DFT results

Zn2SnSe3S (space group #8) was studied in PBEsol+U (remark: doubtful: it includes the strain energy of another functional's geometry), where its mixing enthalpy with respect to I-42m Zn2SnSe4 and I-42m Zn2SnS4 equals 2.865 meV/atom.